First-principles data

r²SCAN run on PbSi8C in R3m finished: C44 = 44.84 GPa, ν_VRH = 0.285, v_L (polycrystal) = 6.207 km/s, aggregate shear-wave velocity V_S = 3.401 km/s, θ_D from the mean sound velocity = 417.8 K
r²SCAN+rVV10 run on trigonal Ir7Ni2 in P-31m, no. 162 finished: N(E) within ~0.2 eV of E_F = 1.155 states/eV per atom
r²SCAN run on tetragonal URuGa5 in P4/mmm, no. 123 (remark: not the ground state; doubtful: the run may have ended in a false, metastable or unconverged electronic or spin state) finished: total magnetic moment per atom = 0.31 μ_B/atom
MACE-MPA-0 (machine-learned potential) run on orthorhombic Hf5In in Cmmm, no. 65 finished: K_0 = 110 GPa
r²SCAN run on tetragonal MnGaGe in P4/nmm, no. 129, +1% (001) biaxial strain finished: N(E) within ~0.2 eV of E_F = 0.479 states/eV per atom, spin polarisation near the Fermi level = 12.12 %, maximum local spin moment = 2.820 Bohr magnetons; vs experiment: unstrained MnGaGe (Cu2Sb type, P4/nmm): ordered moment = 1.66 μB (for Mn, M(I) site)
GGA-PBEsol run on SrCa3Zn2N2As2 in Pm finished: electron effective mass = 0.70 m_0
HSE run on hexagonal Co2Ge in P-62m, no. 189 (remark: doubtful: the cell isn't fully relaxed) finished: total magnetic moment per atom = 1.11 μ_B/atom
HSE run on tetragonal CaTaNO2 in P4mm, no. 99 finished: a-axis length = 3.841 Å, lattice constant c = 4.533 Å, mass density = 6.632 g cm⁻³, mean distance to the closest neighbouring atom = 2.016 Å
r²SCAN run on monoclinic BaTa2Sb2O11 in Cm, no. 8, same cell size and shape as SrTa2Sb2O11 (remark: doubtful) finished: hole eff. mass (directional harmonic avg.) = 4.528 m_0
WC run on La2AgSi in Fm-3m finished: N(E) within ~0.2 eV of E_F = 0.979 states/eV per atom, avg. Fermi velocity v_F = 2.459 10⁵ m/s
GGA-PBEsol run on KNaBeGeCl6 in R3, +2% biaxial strain in the (0001) plane, other dimensions held (remark: doubtful) finished: electron effective mass = 1.33 m_0
OFR2 run on rhombohedral MoSi4C5 in R3m, no. 160 (remark: doubtful: it includes the strain energy of another functional's geometry) finished: E_form = -0.07 eV atom⁻¹
MACE-MPA-0 (machine-learned potential) run on monoclinic SrMgO4 in C2, no. 5 (remark: without LO-TO splitting) finished: maximum zone-center phonon frequency (no LO-TO splitting) = 830 cm⁻¹
vdW-DF2 run on trigonal KTlHg2Sb2 in P-3m1, no. 164 finished: K_0 = 18 GPa
optB88-vdW run on triclinic C5H9NO3S in P1, no. 1, at 1.5 gigapascals finished: calculated minimum direct band gap = 3.982 eV
revTPSS run on rhombohedral UCaO4 finished: mean atomic volume = 12.8 Å^3/atom